First-principles data

According to RPBE, Y2Hf3Te2 (yttrium hafnium telluride) in #139 (compare: mixture) has a volume in RPBE of 26.45 Å³ per atom and a formation energy in RPBE of -0.677 eV per atom.
At the r2SCAN level, CsNi4As2 (cesium nickel arsenide) in #166 shows a density of 6.84 g/cm³, an energy above competing phases of 44 meV/atom, a cohesive energy of 3.87 eV/atom and a states at Fermi level of 0.83 per eV per atom.
According to an estimate of Ce³⁺'s light (r2SCAN+U ΔSCF and a learned potential's force constants), BaInI3 (barium indium iodide) in #62 has an estimated width of each of Ce³⁺'s two emission bands at 300 K of 106 meV.
According to r2SCAN, Sc15WRu8OsPt7 in #160 has a density of 10.02 g/cm³, a cohesive energy of 6.10 eV/atom and a states at Fermi level of 0.347 per eV per atom.
At the r2SCANh level, In16OsMo7O48 (indium osmium molybdenum oxide) in #65 shows a density of 6.57 g/cm³.
At the r2SCAN level, YIrSe3 (yttrium iridium selenide) in #62 shows a volume of 21.0 Å³/atom.
At the r2SCAN+rVV10 level, K5Tl3O (potassium thallium oxide) in #71 shows a density of 4.63 g/cm³, an energy above competing phases of -13 meV/atom and a cohesive energy of 2.14 eV/atom.
At the r2SCAN+rVV10 level, the (011) surface of Tl3VO4 (thallium vanadium oxide) in #44 shows a surface energy of 0.38 J/m2.